First-principles data

Task: estimate the DFT (r2SCAN) result for RuVCoGa in F-43m, No. 216.
Answer: crystallographic density Dx 9.203 g/cc, mean nearest-neighbour (NN) spacing 2.543 Å, a-axis lattice constant 5.873 Å and average of the 8 shortest interatomic distances from the V site 2.543 Å

Task: estimate the DFT (r2SCAN) result for Sc3CoGa in P6_3/mmc, No. 194.
Answer: ΔHf -0.30 eV per atom

Q: What does DFT-PBEsol give for MgMn3Te4 in P-43m (remark: not the ground state; doubtful: the gap is so narrow that the bands may be crossed or inverted)?
A: The calculated electronic band gap is 0.14 eV.

Q: What does EAM (force field) give for FeCo2Ni in I4/mmm?
A: The wavenumber of the lowest-lying optical phonon at the Brillouin zone centre (negative if imaginary) is 193.3 1/cm.

Task: estimate the DFT (r2SCAN) result for LiAgIn2Se4 in C2, No. 5.
Answer: mean atomic volume 27.2 A^3/atom

Task: estimate the HISS result for NbCr3Al2C2 in P3m1 (-3% biaxial strain in the (0001) plane).
Answer: strain-induced change in total energy 30.27 meV/atom and average in-plane stress (tensile positive) -14.60 GPa

Q: What does MACE-MPA-0 (machine-learned potential) give for CaMg2Hf9O3 in P-3m1?
A: The polycrystalline shear modulus in the Voigt-Reuss-Hill approximation is 58.87 GPa, the E_Hill is 150.7 GPa, the elastic constant C11 is 198.4 GPa, the elastic constant C12 is 76.59 GPa, the elastic constant C13 is 67.67 GPa and the elastic constant C33 is 207.3 GPa.

Q: What does rMS-RPBEl give for NiAg5In4 in C2/m, No. 12 (+1.2% (001) biaxial strain)?
A: The density of states within about 0.2 eV of the Fermi energy is 0.438 states/eV per atom.

Q: What does DFT-PBEsol give for IrCo5 in P-62m, No. 189 (shear strain of +3.6% between the [1-100] and [0001] directions)?
A: The magnetic moment per atom is 1.32 Bohr magnetons per atom.

Task: estimate the PET-OMAD-S (machine-learned potential) result for CdHgZn6Te8 in Cm.
Answer: ΔHf -0.35 eV per atom

Q: What does DFT-PBEsol give for UGeTe in I4/mmm, No. 139?
A: The ΔHf is -0.45 eV per atom.

Q: What does PBEsol+DMFT give for Na3Mn2BiO6 in C2, No. 5?
A: The largest screened d-shell local moment in the paramagnetic phase is 3.909 Bohr magnetons and the maximum instantaneous local moment of a d shell is 3.981 Bohr magnetons.